DFT results

Calculations on a (100) slab of ordered Zr₀.₅Ti₀.₅O₂ (I4̄m2, No. 119) (film thickness 3.9 Å) with PBEsol yield a mean nearest-neighbour distance of 1.898 Å, a vertical distance between the film's topmost and bottommost nuclei of 3.207 Å and a minimum nearest-neighbour distance of 1.784 Å.
With PBEsol, we obtain for a (100) slab of W₂MoSi₆ (C2/m, No. 12) (film thickness 11.8 Å) a mean nearest-neighbour distance of 2.499 Å, a vertical distance between the film's topmost and bottommost nuclei of 11.25 Å and a minimum nearest-neighbour distance of 2.357 Å.
Calculations on an atomically thin sheet of TiZrNTe₂ (R3m, No. 160) (3-layer-thick film) with PBE+D3(BJ) yield a mean nearest-neighbour distance of 2.475 Å, a separation of the outermost nuclei along the surface normal of 26.07 Å and an average spacing between adjacent layers of 9.835 Å.
With PBE, we obtain for a (001) slab of bcc In (film thickness 5.7 Å) a mean nearest-neighbour distance of 3.284 Å, a vertical distance between the film's topmost and bottommost nuclei of 3.744 Å and a minimum nearest-neighbour distance of 3.284 Å.
Calculations on a (112̄0) slab of GaAl₃PAs₃ (R3m, No. 160) (film thickness 10.0 Å) with PBE yield a mean nearest-neighbour distance of 2.424 Å, a vertical distance between the film's topmost and bottommost nuclei of 8.579 Å and a minimum nearest-neighbour distance of 2.334 Å.
Calculations on a (001) slab of milotaite (PdSbSe) (film thickness 9.5 Å) with PBEsol yield a mean nearest-neighbour distance of 2.561 Å, a vertical distance between the film's topmost and bottommost nuclei of 7.815 Å and a minimum nearest-neighbour distance of 2.519 Å.
Calculations on a (112̄0) slab of ilmenite-type MgSiO₃ (film thickness 9.6 Å) with PBE yield a mean nearest-neighbour distance of 1.792 Å, a vertical distance between the film's topmost and bottommost nuclei of 9.197 Å and a minimum nearest-neighbour distance of 1.628 Å.
With PBE, we obtain for a (001) slab of scheelite-type AgReO₄ (film thickness 8.7 Å) a mean nearest-neighbour distance of 1.875 Å, a vertical distance between the film's topmost and bottommost nuclei of 7.896 Å and a minimum nearest-neighbour distance of 1.731 Å.
Calculations on a (010) slab of CrVP₂ (Imm2, No. 44) (film thickness 9.4 Å) with PBE (remark: doubtful) yield a mean nearest-neighbour distance of 2.317 Å, a vertical distance between the film's topmost and bottommost nuclei of 8.076 Å and a minimum nearest-neighbour distance of 2.246 Å.
Calculations on a (010) slab of orthorhombic FeB₄ (film thickness 10.6 Å) with PBE (remark: doubtful) yield a mean nearest-neighbour distance of 1.746 Å, a vertical distance between the film's topmost and bottommost nuclei of 9.985 Å and a minimum nearest-neighbour distance of 1.626 Å.
Calculations on a (110) thin film of BP (thickness of about 10 Å, with substitution of the outermost P by N) with PBEsol yield a mean nearest-neighbour distance of 1.765 Å, a separation of the outermost nuclei along the surface normal of 6.982 Å and a distance from a substituted site to the nearest host atom in the film of 1.537 Å.
With PBEsol, we obtain for a (010) slab of MoFe (Cmme, No. 67) (film thickness 4.2 Å) a mean nearest-neighbour distance of 2.415 Å, a vertical distance between the film's topmost and bottommost nuclei of 1.915 Å and a minimum nearest-neighbour distance of 2.376 Å.
Calculations on a (110) slab of ordered Hf₀.₅Ti₀.₅C (P4/mmm, No. 123) (film thickness 4.5 Å) with PBEsol yield a mean nearest-neighbour distance of 2.131 Å, a vertical distance between the film's topmost and bottommost nuclei of 2.251 Å and a minimum nearest-neighbour distance of 2.026 Å.
Calculations on a (010) slab of TiGeO₄ (Cmmm, No. 65) (film thickness 13.0 Å) with r2SCAN yield a mean nearest-neighbour distance of 1.864 Å, a vertical distance between the film's topmost and bottommost nuclei of 12.33 Å and a minimum nearest-neighbour distance of 1.796 Å.
With PBE, we obtain for a (010) slab of ZrTiN (Cmmm, No. 65) (film thickness 15.4 Å) a mean nearest-neighbour distance of 2.149 Å, a vertical distance between the film's topmost and bottommost nuclei of 14.39 Å and a minimum nearest-neighbour distance of 2.097 Å.
Calculations on a (110) slab of Fe₂PtCo (Pmmm, No. 47) (film thickness 6.3 Å) with PBEsol yield a mean nearest-neighbour distance of 2.443 Å, a vertical distance between the film's topmost and bottommost nuclei of 4.326 Å and a minimum nearest-neighbour distance of 2.344 Å.